Simulation summary

Within r2SCAN+rVV10, monoclinic W$_2$Re$_2$S$_4$Te$_3$Se in Pm (remark: doubtful: it includes the strain energy of another functional's geometry) is found to have an enthalpy of mixing ΔH$_{mix}$ from the Pm end members WReS$_2$Se$_2$ and WReS$_2$Te$_2$ of -0.637 meV atom⁻¹.